Computed values

HSE06@PBE run on Cl4Sn [P2/c] finished: computed band gap = 3.61 eV
HSE06 run on Cd5SSe4 [R3m], (001) in-plane biaxial strain of +2% finished: computed smallest direct gap = 1.525 eV